Computed values

DFT-r2SCAN run on amorphous InGaZnO4 of low density (4.75 g/cm³), Zn atom (bonded to 4 O; 3.84 Å from the defect) at an O vacancy (charge 0; the missing O was bonded to 1 In and 2 Ga; nearest metals In at 1.6 Å, Ga at 1.6 Å, Ga at 2.5 Å, Ga at 3.3 Å and Ga at 3.6 Å) (remark: not checked against measurements; a learned potential made the glass; includes a lasting rearrangement of the glass; with the core hole its sign may differ) finished: initial-state Zn 1s core-level binding energy shift relative to the Zn average in the defect-free film = -0.99 eV, initial-state chemical shift of the Zn 1s XPS binding energy from the same atom's defect-free value = -0.36 eV